| Compound | System | Method | Shortest Ru_ads–Ru_surf distance [Å] | d_min(O–Ru), adsorbate O to surface Ru [Å] | d_min(C–Ru), adsorbate C to surface Ru [Å] | r_max(C–C), adsorbate-internal bonds [Å] | d_max(Ru-O) within the adsorbate [Å] | d_max(C-O) within the adsorbate [Å] |
|---|---|---|---|---|---|---|---|---|
| Ru(acac)(CO) adsorbed on Ru(0001) | acac: acetylacetonate | rev-vdW-DF2 | 2.44 | 2.22 | 2.03 | 1.50 | 2.16 | 1.30 |